Computed values

(001) theta-Al$_{2}$O$_{3}$ surface, 5.5 Å film / PET-OMAD-S (machine-learned potential) / specific surface energy: 1.12 J/m² [expt.: Al2O3 (phase not stated): mean surface energy = 0.905 J/m² (polycrystal)]
(11$\bar{2}$0) MgZnO$_{2}$ surface (space group P3m1, no. 156), 8.2 Å film / rigid-ion Morse (force field) / specific surface energy: 1.27 J/m²
(311) PdAl$_{2}$ surface (space group Fm$\bar{3}$m, no. 225), 8.9 Å film / LDA (remark: doubtful: it includes the strain energy of another functional's geometry) / specific surface energy: 1.81 J/m²
(110) TiSnS$_{4}$ surface (space group Imma, no. 74), 7.6 Å film / PBEsol / specific surface energy: 0.37 J/m²
(110) SrSi$_{2}$ surface (space group I4$_{1}$/amd, no. 141), 7.7 Å film / vdW-DF-cx (remark: doubtful: it includes the strain energy of another functional's geometry) / specific surface energy: 0.96 J/m²
zinc-blende InSb (space group F-43m), (110) surface, 4.7 Å film / PBE / specific surface energy: 0.29 J/m²
(110) RuCoAl$_{2}$ surface (space group P4/mmm, no. 123), 6.2 Å film / PBEsol / specific surface energy: 2.48 J/m²
(11$\bar{2}$0) Ag$_{2}$GaSn surface (space group P$\bar{6}$m2, no. 187), 6.5 Å film / PBEsol (remark: doubtful: it includes the strain energy of another functional's geometry) / specific surface energy: 0.60 J/m²
(100) PdNiB surface (space group Pmn2$_{1}$, no. 31), 7.7 Å film / PBE / specific surface energy: 2.04 J/m²
(001) TiO$_{2}$ surface (space group Pnma, no. 62), 9.1 Å film / PBE / specific surface energy: 0.73 J/m² [expt.: TiO2 (rutile, P42/mnm): mean surface energy = 2.2 J/m² (surface enthalpy)]
In3P2As (space group P3m1), (11-20) surface, 6.3 Å film / MACE-MPA-0 (machine-learned potential) / specific surface energy: 0.53 J/m²
(10$\bar{1}$0) LiPt$_{2}$Sn surface (space group P6$_{3}$/mmc, no. 194), 11.7 Å film / PBE / specific surface energy: 1.13 J/m²
Hf2ZrTi2N5 (space group Imm2), (010) surface, 8.8 Å film / LDA (remark: doubtful: it includes the strain energy of another functional's geometry) / specific surface energy: 1.88 J/m²
Ta2Co (space group I4/mcm), (101) surface, 9.7 Å film / PBE / specific surface energy: 2.78 J/m²
YNi2B2C (space group I4/mmm), (100) surface, 5.3 Å film / MACE-MPA-0 (machine-learned potential) / specific surface energy: 1.99 J/m²
(11$\bar{2}$0) SiC surface (space group P$\bar{6}$m2, no. 187), 7.7 Å film / PBE / specific surface energy: 1.74 J/m² [expt.: SiC (hexagonal, P63mc): mean surface energy = 3 J/m²]